Simulation summary

- Ti5Ge3 (P63/mcm), neutral C interstitial, 32-atom cell, Ti-rich: PW91 (remark: doubtful: it includes the strain energy of another functional's geometry) E_form -2.30 eV